Calculated properties

Compound & Case & Functional & Magnetic moment within the departing fragment's atomic spheres (at 10.63 fs) [μB] & Magnetic moment within the departing fragment's atomic spheres (at 22.72 fs) [μB] & Magnetic moment within the departing fragment's atomic spheres (at 35.86 fs) [μB] & Magnetic moment within the departing fragment's atomic spheres (at 49.74 fs) [μB] & Magnetic moment within the departing fragment's atomic spheres (at 64.61 fs) [μB] & Magnetic moment within the departing fragment's atomic spheres (at 81.33 fs) [μB] \\
\hline
initially bare monoclinic HfO2(-111), then modified (O replaced by 2 Cl: 3.1 per nm²) & recoil ejection of HfCl from the surface, kick along the outward normal to the group HfCl as a whole with ligands that it shared with its neighbours, which has 4 Hf-O, 1 Hf-Cl and 1 Cl-Hf bonds to the surface and whose Hf lies 2.33 Å below the highest atom, 1.31 nm² cell at 0 K, one trajectory after a recoil of 25.31 eV, the departing fragment being the kicked atoms with any ligands that hung on them, less any that have broken away & r2SCAN molecular dynamics & 0.00 & 0.00 & 0.00 & 0.00 & 0.00 & 0.00 \\